| Compound | Symmetry | Functional | Remark | Result |
|---|---|---|---|---|
| TaFeP (tantalum iron phosphide) | No. 62 | HSE06 + SOC | - | Seebeck tensor component S_aa at 300 K without doping 4 μV/K; Seebeck tensor component S_aa at 600 K without doping 5 μV/K; Seebeck tensor component S_aa at 900 K without doping 5 μV/K; thermoelectric power of the undoped crystal parallel to the b axis at 300 K -14 μV/K; thermoelectric power of the undoped crystal parallel to the b axis at 600 K -25 μV/K; thermoelectric power of the undoped crystal parallel to the b axis at 900 K -29 μV/K |
| MoBaON₂ | No. 20 | r2SCAN + SOC | The undoped crystal's own electrons and holes change the coefficient by 10 μV/K or more up to 10¹⁸ per cm³ at 900 K, and the second set's often at heavier doping and lower temperature too. Those values hang on the gap, and on giving electrons and holes the same relaxation time. r2SCAN usually makes a gap too narrow. HSE06 gives these bands a gap of 1.85 eV | Seebeck tensor component S_aa at 600 K without doping -505 μV/K; Seebeck tensor component S_aa at 900 K without doping -409 μV/K; thermoelectric power of the undoped crystal parallel to the b axis at 600 K -668 μV/K; thermoelectric power of the undoped crystal parallel to the b axis at 900 K -469 μV/K; c-axis Seebeck coefficient α_c (undoped, T = 600 K) -504 μV/K; c-axis Seebeck coefficient α_c (undoped, T = 900 K) -459 μV/K |
| SnHgCu₂TeSe₃ | No. 8 | r2SCAN + SOC | The undoped crystal's own electrons and holes change the coefficient by 10 μV/K or more up to 10²⁰ per cm³ at 300 K, up to 10²⁰ at 600 K and up to 10²⁰ at 900 K, and the second set's often at heavier doping and lower temperature too. Those values, of which some even have their sign reversed, hang on the overlap, and on giving electrons and holes the same relaxation time. r2SCAN can close a real gap | Seebeck coefficient along the maximum-conductivity direction at zero doping and T = 300 K -9 μV/K; Seebeck coefficient along the maximum-conductivity direction at zero doping and T = 600 K -26 μV/K; Seebeck coefficient along the maximum-conductivity direction at zero doping and T = 900 K -31 μV/K; Seebeck coefficient α without doping (second most conductive axis, T = 300 K) -49 μV/K; Seebeck coefficient α without doping (second most conductive axis, T = 600 K) -62 μV/K; Seebeck coefficient α without doping (second most conductive axis, T = 900 K) -65 μV/K |
| BaCuSi2P3 | P21/m | r2SCAN + SOC | The undoped crystal's own electrons and holes change the coefficient by 10 μV/K or more up to 10¹⁸ per cm³ at 900 K, and the second set's often at heavier doping and lower temperature too. Those values hang on the gap, and on giving electrons and holes the same relaxation time. r2SCAN usually makes a gap too narrow. HSE06 gives these bands a gap of 1.13 eV | thermopower S (undoped, T = 600 K) -152 μV/K; thermopower S (undoped, T = 900 K) -117 μV/K |
| BaGa₂H₂ (barium gallium hydride) | No. 164 | r2SCAN + SOC | The undoped crystal's own electrons and holes change the coefficient by 10 μV/K or more up to 10²⁰ per cm³ at 300 K, up to 10²⁰ at 600 K and up to 10²⁰ at 900 K, and the second set's often at heavier doping and lower temperature too. Those values, of which some even have their sign reversed, hang on the overlap, and on giving electrons and holes the same relaxation time. r2SCAN can close a real gap. HSE06 gives these bands no gap | Seebeck tensor component S_aa at 300 K without doping -4 μV/K; Seebeck tensor component S_aa at 600 K without doping -3 μV/K; Seebeck tensor component S_aa at 900 K without doping 0 μV/K; c-axis Seebeck coefficient α_c (undoped, T = 300 K) -56 μV/K; c-axis Seebeck coefficient α_c (undoped, T = 600 K) -94 μV/K; c-axis Seebeck coefficient α_c (undoped, T = 900 K) -120 μV/K |
| Zr3Pd4Bi4 | I-42m | HSE06 + SOC | - | thermopower S (undoped, T = 300 K) -320 μV/K; thermopower S (undoped, T = 600 K) -155 μV/K; thermopower S (undoped, T = 900 K) -126 μV/K |
| SrLa2Ta2N6 | I4/mmm | HSE06 + SOC | - | thermopower S (undoped, T = 600 K) -153 μV/K; thermopower S (undoped, T = 900 K) -131 μV/K |
| Cu₂HfSe₃ (copper hafnium selenide) | No. 12 | r2SCAN + SOC | The undoped crystal's own electrons and holes change the coefficient by 10 μV/K or more up to 10¹⁸ per cm³ at 600 K and up to 10¹⁹ at 900 K, and the second set's often at heavier doping and lower temperature too. Those values, of which some even have their sign reversed, hang on the gap, and on giving electrons and holes the same relaxation time. r2SCAN usually makes a gap too narrow. HSE06 gives these bands a gap of 1.21 eV | thermopower S (undoped, T = 600 K) -177 μV/K; thermopower S (undoped, T = 900 K) -157 μV/K |